First-principles data

When BBO (BaB2O4) (Pbcn, orthorhombic) is calculated with HSE, the calculated smallest direct band-gap energy E_g,dir is 6.59 eV.
When Cs2Ta(O2)ClF4 (Cmc21) is calculated with HSE, the calculated smallest direct band-gap energy E_g,dir is 5.20 eV and the calculated band gap including spin-orbit coupling is 5.15 eV.
We ran r²SCAN on Os5Ti3Ge2 (R-3m, rhombohedral) and found that its calculated smallest direct band-gap energy E_g,dir is 0.51 eV.
When BaSrPt2O6 (P21/m) is calculated with HSE, the calculated smallest direct band-gap energy E_g,dir is 3.74 eV.